| Compound | Space group | Case | Theory | E_strained − E_unstrained [meV atom⁻¹] | Mean biaxial stress (tension positive) [GPa] |
|---|---|---|---|---|---|
| BaZn2As2 | P-3m1, no. 164 | under biaxial strain of +2% in the (0001) plane | PET-OMAD-S (machine-learned potential) | 5.840 | 1.932 |
| Ti2SiMoC4 | P3m1 | -3% biaxial strain in the (0001) plane, other dimensions held | MACE-MPA-0 (machine-learned potential) | 29.06 | -13.40 |